Computed values

cubic ZnRhTe (F4̄3m), biaxially strained by +2.4% in the (110) plane / PBEsol+DMFT / largest long-lived d-shell local moment in the paramagnetic state 0.041 Bohr magnetons / largest unscreened (instantaneous) d-shell local moment 1.071 Bohr magnetons / quasiparticle mass enhancement 1/Z 1.082
orthorhombic ordered In₀.₂Ga₀.₈P₀.₄As₀.₆ (Imm2), -3% axial strain in the [010] direction / r²SCAN / harmonic average of the effective mass of holes over crystal directions 0.303 m0
cubic Be₅Fe (F4̄3m), -3% axial strain in the [001] direction / r²SCAN / calculated energy band gap 0.00 eV
hexagonal TaMoCo₆ (P6̄m2) / LAK / electronic DOS in a window of about ±0.2 eV centered on the Fermi energy 0.873 states/eV per atom
tetragonal RuCoSi (P4/nmm) / PBEsol+DMFT / largest long-lived d-shell local moment in the paramagnetic state 0.300 Bohr magnetons / largest unscreened (instantaneous) d-shell local moment 1.497 Bohr magnetons / quasiparticle mass enhancement 1/Z 1.458
tetragonal Sn₂ZnS₃ (I4/mmm) / r²SCAN+rVV10 / electronic DOS in a window of about ±0.2 eV centered on the Fermi energy 0.069 states/eV per atom
orthorhombic KO₂Cl (Cmcm) / vdW-DF2 / modulus of rigidity (Hill average) 9.98 GPa / E_Hill 26.35 GPa / ν_VRH 0.320 / longitudinal sound speed in the polycrystalline material 3.993 km s⁻¹ / speed of sound (shear waves, polycrystal) 2.056 km s⁻¹
hexagonal KYO₂ (P6₃/mmc), pressurized to 10 GPa / r²SCAN / K_0 132 GPa